Relaxed structures from a DFT study of one Sc atom on free-standing monolayer 1H-WS2 with O in place of one S of the upper face

They can include metastable forms and reference structures, such as a clean host or a free molecule. Learned potentials proposed many of the starting structures, and made any amorphous part.

A slab (OS53ScW27, net moment 1 μB), relaxed in r2SCAN+rVV10:
82
Lattice="14.2655 8.2362 0 -14.2655 8.2362 0 0 0 17" pbc="T T F"
S -3.2 5.488 6.535
S -0.013 5.494 6.519
S 3.174 5.487 6.536
S -4.801 8.23 6.538
S -1.614 8.225 6.51
S 1.588 8.224 6.509
S 4.775 8.229 6.538
S -0.014 10.945 6.476
S -3.211 10.96 6.514
S 3.184 10.959 6.512
S -1.673 13.682 6.468
S 1.647 13.683 6.467
S -1.603 2.734 6.566
S 1.576 2.734 6.567
S -9.52 5.501 6.554
S -6.368 5.486 6.557
S 6.342 5.485 6.558
S 9.493 5.5 6.554
S -7.975 8.243 6.576
S 7.949 8.242 6.575
S -11.158 8.269 6.602
S 11.131 8.268 6.601
S -9.524 10.965 6.572
S -6.368 10.978 6.554
S 6.341 10.979 6.553
S 9.498 10.965 6.571
S -0.013 16.446 6.611
W -1.588 11.855 8.043
W 1.561 11.855 8.041
W -0.013 14.491 7.962
W -3.191 3.677 8.117
W -0.013 3.692 8.108
W 3.164 3.677 8.117
W 6.326 3.658 8.127
W -7.947 6.407 8.128
W -4.779 6.408 8.107
W -1.602 6.41 8.083
W 1.576 6.41 8.083
W 4.752 6.408 8.107
W 7.92 6.407 8.128
W -3.196 9.139 8.083
W -0.013 9.136 8.063
W 3.17 9.138 8.082
W -6.368 9.151 8.121
W 6.342 9.151 8.119
W -4.769 11.892 8.103
W 4.742 11.892 8.101
W 7.913 11.895 8.126
W -3.171 14.639 8.109
W 3.144 14.639 8.109
W -1.535 0.962 8.179
W 1.509 0.963 8.179
W -9.556 9.15 8.154
W 9.529 9.15 8.153
O -0.013 0.642 9.581
S -1.598 8.238 9.638
S 1.572 8.238 9.638
S -3.166 10.968 9.638
S -0.012 10.954 9.626
S 3.14 10.968 9.636
S -1.588 13.702 9.643
S 1.562 13.7 9.641
S -4.761 2.756 9.697
S -1.607 2.824 9.691
S 1.581 2.824 9.691
S 4.735 2.755 9.698
S -6.354 5.493 9.684
S -3.184 5.514 9.665
S -0.013 5.524 9.657
S 3.157 5.514 9.665
S 6.327 5.494 9.684
S -11.194 8.217 9.728
S -7.951 8.234 9.698
S -4.77 8.237 9.668
S 4.744 8.238 9.667
S 7.924 8.235 9.698
S 11.167 8.217 9.727
S -6.346 10.982 9.681
S 6.319 10.982 9.68
S -4.757 13.717 9.673
S 4.73 13.717 9.673
Sc -0.011 15.494 10.533

A slab (OS53ScW27, net moment 1 μB), relaxed in r2SCAN+rVV10:
82
Lattice="14.2655 8.2362 0 -14.2655 8.2362 0 0 0 17" pbc="T T F"
S -0.001 0.002 6.263
S -1.603 2.742 6.376
S 1.601 2.742 6.376
S -4.764 2.75 6.414
S 4.762 2.75 6.414
S -9.506 5.492 6.407
S -6.343 5.494 6.423
S -3.176 5.491 6.415
S -0.001 5.496 6.401
S 3.174 5.491 6.415
S 6.341 5.494 6.423
S 9.504 5.492 6.407
S -7.927 8.242 6.422
S -4.758 8.237 6.425
S -1.588 8.238 6.42
S 1.586 8.238 6.42
S 4.756 8.237 6.425
S 7.924 8.242 6.422
S -11.084 8.251 6.37
S 11.082 8.251 6.37
S -6.339 10.984 6.424
S -3.171 10.979 6.416
S -0.001 10.971 6.402
S 3.168 10.979 6.416
S 6.337 10.984 6.424
S -1.598 13.715 6.377
S 1.595 13.715 6.378
W -0.001 3.643 7.939
W -11.099 6.435 7.947
W 11.096 6.435 7.946
W -12.7 9.125 7.888
W 12.698 9.125 7.888
W -0.001 14.675 7.866
W -6.343 3.663 7.984
W -3.165 3.652 7.967
W 3.163 3.652 7.967
W 6.341 3.663 7.984
W -7.933 6.408 7.981
W -4.756 6.404 7.985
W -1.586 6.398 7.974
W 1.584 6.398 7.974
W 4.753 6.404 7.985
W 7.931 6.408 7.981
W -9.53 9.154 7.972
W -6.342 9.155 7.987
W -3.172 9.154 7.984
W -0.001 9.156 7.98
W 3.169 9.154 7.984
W 6.339 9.155 7.987
W 9.528 9.154 7.972
W -4.748 11.901 7.981
W -1.574 11.893 7.965
W 1.571 11.893 7.965
W 4.746 11.901 7.981
O -0.001 0.013 9
S -4.745 2.745 9.537
S -1.556 2.686 9.495
S 1.554 2.686 9.495
S 4.743 2.745 9.537
S -9.532 5.505 9.531
S -6.346 5.494 9.546
S -3.164 5.476 9.539
S -0.001 5.464 9.522
S 3.161 5.476 9.539
S 6.344 5.494 9.546
S 9.53 5.505 9.531
S -11.162 8.244 9.521
S -7.942 8.241 9.541
S -4.756 8.236 9.549
S -1.584 8.229 9.54
S 1.582 8.229 9.54
S 4.754 8.236 9.549
S 7.94 8.241 9.541
S 11.159 8.244 9.521
S -6.337 10.987 9.546
S -3.16 10.992 9.541
S -0.001 10.987 9.543
S 3.157 10.992 9.541
S 6.334 10.987 9.546
S -1.569 13.778 9.553
S 1.567 13.779 9.553
Sc -0.002 15.331 10.737

A slab (OS53ScW27, net moment 1 μB), relaxed in r2SCAN+rVV10:
82
Lattice="14.2655 8.2362 0 -14.2655 8.2362 0 0 0 17" pbc="T T F"
S -0.002 0.003 6.23
S -1.603 2.761 6.33
S 1.602 2.764 6.332
S -11.085 8.258 6.334
S 11.081 8.257 6.329
S -1.581 13.723 6.326
S 1.578 13.723 6.326
S -4.766 2.759 6.369
S 4.764 2.76 6.368
S -9.509 5.501 6.361
S -6.343 5.503 6.377
S -3.181 5.497 6.371
S -0.001 5.512 6.351
S 3.179 5.498 6.371
S 6.341 5.504 6.376
S 9.505 5.5 6.36
S -4.759 8.247 6.377
S -1.589 8.247 6.371
S 1.586 8.249 6.371
S 4.756 8.248 6.377
S -7.929 8.253 6.374
S 7.926 8.253 6.374
S -6.339 10.993 6.376
S -3.171 10.991 6.369
S -0.002 10.986 6.363
S 3.168 10.992 6.371
S 6.337 10.994 6.376
W -1.557 0.903 7.834
W 1.549 0.907 7.836
W -0.001 14.673 7.845
W -6.344 3.672 7.937
W -3.175 3.657 7.922
W -0.002 3.663 7.887
W 3.177 3.659 7.921
W 6.342 3.672 7.936
W -11.119 6.42 7.899
W -7.933 6.422 7.931
W -4.759 6.417 7.937
W -1.585 6.412 7.925
W 1.584 6.412 7.925
W 4.756 6.418 7.937
W 7.931 6.422 7.93
W 11.114 6.422 7.898
W -9.524 9.168 7.925
W -6.344 9.164 7.939
W -3.171 9.163 7.935
W -0.002 9.162 7.93
W 3.168 9.164 7.935
W 6.341 9.164 7.939
W 9.522 9.165 7.924
W -4.75 11.913 7.929
W -1.58 11.919 7.919
W 1.576 11.92 7.92
W 4.748 11.914 7.93
O -0.005 16.448 8.972
S -4.753 2.75 9.493
S -1.535 2.703 9.476
S 1.537 2.708 9.474
S 4.752 2.751 9.495
S -9.537 5.516 9.479
S -6.348 5.505 9.496
S -3.167 5.489 9.488
S -0.001 5.482 9.472
S 3.166 5.491 9.488
S 6.346 5.506 9.495
S 9.534 5.515 9.478
S -11.171 8.249 9.458
S -4.756 8.248 9.499
S -1.585 8.242 9.49
S 1.581 8.243 9.49
S 4.753 8.249 9.499
S 7.942 8.25 9.493
S 11.167 8.247 9.459
S -7.944 8.25 9.493
S -6.333 10.998 9.496
S -3.161 11.005 9.489
S -0.003 11 9.485
S 3.158 11.005 9.489
S 6.331 10.998 9.497
S -1.551 13.787 9.456
S 1.548 13.786 9.458
Sc 0.02 0.909 10.77

A slab (OS53ScW27, net moment 1 μB), relaxed in r2SCAN+rVV10:
82
Lattice="14.2655 8.2362 0 -14.2655 8.2362 0 0 0 17" pbc="T T F"
Sc -1.686 0.974 6.006
S -14.256 8.23 7.613
S 1.603 2.742 7.811
S -4.766 2.751 7.837
S -1.598 2.761 7.8
S -9.512 5.491 7.846
S 0.006 5.495 7.849
S 11.075 8.239 7.799
S -11.092 8.252 7.815
S -4.756 13.719 7.849
S -1.574 13.712 7.811
S 1.572 13.715 7.815
S 4.763 2.75 7.857
S -6.345 5.496 7.863
S -3.177 5.496 7.855
S 3.174 5.491 7.863
S 6.34 5.492 7.867
S -7.928 8.241 7.861
S -4.758 8.238 7.871
S -1.587 8.235 7.867
S 1.586 8.237 7.867
S 4.751 8.237 7.871
S 7.917 8.238 7.855
S -6.341 10.979 7.867
S -3.169 10.977 7.863
S -0.001 10.972 7.857
S 3.164 10.981 7.861
S 6.333 10.982 7.863
W -1.532 0.884 9.321
W 1.532 0.892 9.333
W -0.007 14.699 9.333
W -3.179 3.647 9.404
W 0.016 3.636 9.391
W 3.162 3.646 9.413
W -6.34 3.66 9.422
W 6.341 3.661 9.429
W -11.119 6.419 9.381
W -7.938 6.41 9.421
W -4.758 6.403 9.429
W -1.584 6.395 9.42
W 1.585 6.401 9.425
W 4.755 6.404 9.432
W 7.935 6.41 9.42
W 0 9.15 9.429
W -9.528 9.153 9.412
W -6.347 9.151 9.432
W -3.169 9.152 9.432
W 3.166 9.156 9.432
W 6.341 9.154 9.428
W 9.517 9.164 9.404
W -4.752 11.898 9.425
W -1.577 11.91 9.413
W 1.574 11.91 9.412
W 4.745 11.904 9.421
W -3.142 14.639 9.391
O -0.008 0.004 10.384
S -1.559 2.677 10.932
S -11.17 8.242 10.943
S 11.167 8.247 10.931
S 1.542 13.788 10.943
S -4.746 2.739 10.982
S 1.559 2.68 10.952
S 4.742 2.739 10.982
S -9.544 5.51 10.969
S -6.35 5.49 10.986
S -3.165 5.471 10.982
S 0 5.459 10.973
S 3.163 5.472 10.987
S 6.349 5.494 10.989
S 9.537 5.505 10.973
S -7.949 8.238 10.986
S -4.758 8.234 10.994
S -1.584 8.226 10.989
S 1.583 8.232 10.993
S 4.755 8.238 10.994
S 7.945 8.241 10.982
S -6.338 10.985 10.993
S -3.158 10.996 10.987
S -0.001 10.995 10.982
S 3.156 11 10.986
S 6.335 10.99 10.986
S -1.543 13.781 10.953

A slab (OS53ScW27, net moment 1 μB), relaxed in r2SCAN+rVV10:
82
Lattice="14.2655 8.2362 0 -14.2655 8.2362 0 0 0 17" pbc="T T F"
Sc -12.589 7.284 6.224
S 14.1 8.302 7.22
S 1.526 13.536 7.41
S -10.946 8.361 7.454
S -1.61 13.696 7.542
S 1.604 2.745 7.569
S -4.776 2.757 7.626
S -1.627 2.768 7.57
S 4.791 2.785 7.623
S -9.521 5.502 7.608
S -6.339 5.496 7.635
S -3.18 5.495 7.637
S -0.003 5.497 7.614
S 3.177 5.489 7.634
S 6.346 5.499 7.647
S 9.495 5.489 7.614
S -1.59 8.224 7.642
S 1.586 8.217 7.64
S 4.759 8.223 7.649
S 7.917 8.242 7.635
S -7.88 8.25 7.625
S 11.055 8.262 7.57
S -0.016 10.929 7.609
S 3.183 10.935 7.612
S -6.327 10.988 7.645
S -3.173 10.97 7.629
S 6.34 10.977 7.629
S -4.745 8.237 7.652
W -12.687 9.074 9.035
W 0.007 14.691 8.995
W -1.552 0.899 9.071
W -0.015 3.636 9.136
W 11.109 6.424 9.131
W -11.17 6.483 9.097
W 3.171 3.642 9.174
W -6.351 3.666 9.197
W -3.175 3.65 9.181
W 6.355 3.671 9.209
W -7.93 6.422 9.182
W -4.757 6.404 9.209
W -1.585 6.391 9.198
W 1.582 6.386 9.196
W 4.756 6.397 9.212
W 7.936 6.415 9.2
W -0.002 9.135 9.201
W 3.168 9.139 9.202
W -9.475 9.183 9.173
W -6.327 9.159 9.211
W -3.161 9.153 9.21
W 6.341 9.154 9.206
W 9.516 9.159 9.181
W -4.741 11.907 9.197
W -1.573 11.906 9.16
W 1.579 11.86 9.151
W 4.739 11.889 9.174
O 0.024 16.456 10.055
S 1.532 13.79 10.621
S 1.543 2.631 10.664
S -1.556 2.673 10.696
S -0.002 5.436 10.741
S 9.556 5.519 10.74
S 11.175 8.245 10.694
S -11.145 8.257 10.664
S 0.002 10.996 10.739
S 3.158 10.996 10.742
S -1.512 13.811 10.656
S 4.673 13.768 10.682
S -4.752 2.743 10.753
S 4.749 2.748 10.756
S -6.363 5.497 10.761
S -3.167 5.468 10.763
S 3.159 5.455 10.76
S 6.355 5.499 10.774
S -7.932 8.236 10.758
S -4.746 8.237 10.776
S -1.58 8.221 10.77
S 1.583 8.218 10.766
S 4.755 8.233 10.772
S 7.945 8.247 10.763
S -6.321 10.994 10.774
S -3.141 11.009 10.755
S 6.319 10.997 10.758

A slab (OS53ScW27, net moment 1 μB), relaxed in r2SCAN+rVV10:
82
Lattice="14.2655 8.2362 0 -14.2655 8.2362 0 0 0 17" pbc="T T F"
Sc -0.016 1.922 6.225
S 0.026 16.291 7.215
S 1.779 2.79 7.405
S -1.767 2.813 7.457
S -11.056 8.228 7.538
S -6.353 5.498 7.644
S -3.206 5.522 7.625
S -0.006 5.477 7.606
S 3.202 5.524 7.61
S 6.354 5.5 7.638
S -7.915 8.238 7.627
S -1.592 8.233 7.635
S 1.588 8.237 7.628
S 4.763 8.245 7.647
S 7.922 8.242 7.633
S 11.086 8.253 7.569
S -9.459 10.993 7.607
S -6.329 10.982 7.641
S -3.171 10.969 7.636
S -0.002 10.956 7.625
S 3.168 10.971 7.634
S 6.328 10.981 7.645
S 9.456 10.991 7.621
S -4.761 13.72 7.612
S -1.586 13.677 7.568
S 1.581 13.677 7.568
S 4.763 13.713 7.612
S -4.763 8.243 7.651
W 1.538 0.893 8.989
W -1.515 0.95 9.036
W -0.035 3.558 9.095
W 3.203 3.672 9.149
W -3.142 14.64 9.134
W 3.145 14.644 9.128
W -0.004 14.676 9.068
W -3.218 3.674 9.172
W -7.943 6.412 9.195
W -4.771 6.412 9.21
W -1.597 6.392 9.182
W 1.599 6.395 9.172
W 4.766 6.409 9.201
W 7.942 6.412 9.195
W -3.169 9.149 9.209
W -0.001 9.138 9.196
W 3.166 9.149 9.204
W -9.526 9.156 9.158
W -6.347 9.157 9.209
W 6.346 9.155 9.211
W 9.524 9.16 9.174
W -7.912 11.902 9.199
W -4.744 11.903 9.197
W -1.575 11.896 9.18
W 1.574 11.896 9.18
W 4.74 11.9 9.199
W 7.906 11.903 9.208
O 0.001 0.028 10.052
S 1.554 2.665 10.616
S -1.582 2.692 10.665
S 4.739 2.738 10.736
S 0.006 5.398 10.681
S 3.163 5.471 10.741
S -11.208 8.256 10.652
S 11.214 8.255 10.662
S -4.708 13.752 10.739
S -1.538 13.787 10.694
S 1.536 13.791 10.692
S 4.705 13.752 10.737
S -6.362 5.499 10.772
S -3.168 5.483 10.757
S 6.355 5.496 10.765
S -7.966 8.247 10.752
S -4.763 8.242 10.775
S -1.581 8.212 10.76
S 1.581 8.209 10.756
S 4.757 8.236 10.771
S 7.96 8.242 10.758
S -6.332 10.993 10.768
S -3.154 10.995 10.762
S -0.001 10.984 10.752
S 3.15 10.992 10.761
S 6.324 10.989 10.772
S 9.509 10.973 10.755

A slab (OS53ScW27, net moment 1 μB), relaxed in r2SCAN+rVV10:
82
Lattice="14.2655 8.2362 0 -14.2655 8.2362 0 0 0 17" pbc="T T F"
Sc -0.205 14.417 6.205
S -2.119 13.45 7.111
S 0.054 0.078 7.382
S 11.081 8.282 7.5
S 0.026 10.972 7.527
S -4.765 2.775 7.607
S -1.587 2.777 7.562
S 1.633 2.76 7.612
S -3.176 5.503 7.624
S 0.011 5.503 7.609
S 3.179 5.498 7.645
S 6.31 5.494 7.649
S 9.378 5.479 7.564
S -4.78 8.223 7.646
S -1.594 8.227 7.602
S 1.605 8.234 7.611
S 4.763 8.24 7.642
S -11.053 8.281 7.616
S 7.905 8.251 7.612
S -3.251 10.897 7.564
S -6.381 10.967 7.636
S 3.204 10.985 7.615
S 6.345 10.998 7.642
S 1.682 13.736 7.569
S 4.764 2.761 7.661
S -9.478 5.519 7.653
S -6.338 5.503 7.654
S -7.924 8.246 7.668
W -1.527 0.89 9.038
W 11.069 6.402 8.997
W -1.616 11.9 9.006
W 1.574 0.909 9.14
W 0.009 3.654 9.15
W 0 9.167 9.137
W 9.532 9.158 9.134
W -4.773 11.898 9.147
W 1.583 11.913 9.131
W 0.116 14.781 9.065
W -6.332 3.667 9.203
W -3.156 3.656 9.163
W 3.173 3.672 9.213
W 6.338 3.672 9.223
W -7.911 6.418 9.229
W -4.748 6.404 9.212
W -1.579 6.407 9.177
W 1.584 6.413 9.189
W 4.748 6.419 9.217
W 7.907 6.423 9.184
W -11.069 6.465 9.201
W -3.176 9.141 9.178
W -9.511 9.172 9.223
W -6.343 9.158 9.223
W 3.173 9.166 9.187
W 6.347 9.165 9.2
W 4.759 11.913 9.201
O -0.005 0.069 10.145
S -1.52 13.799 10.484
S 11.185 8.203 10.615
S -0.043 11.037 10.646
S -4.721 2.724 10.73
S -1.554 2.664 10.679
S 1.552 2.714 10.737
S -3.143 5.471 10.75
S -0.003 5.473 10.735
S 9.57 5.524 10.673
S -1.564 8.253 10.727
S 1.565 8.265 10.733
S 7.968 8.257 10.738
S -3.127 11.031 10.673
S 3.137 11.012 10.735
S 1.562 13.776 10.694
S 4.751 2.764 10.79
S -9.516 5.507 10.775
S -6.323 5.486 10.783
S 3.154 5.505 10.776
S 6.349 5.514 10.778
S -4.737 8.243 10.773
S -11.151 8.271 10.765
S -7.927 8.25 10.795
S 4.752 8.262 10.767
S -6.315 11.006 10.769
S 6.344 10.992 10.767
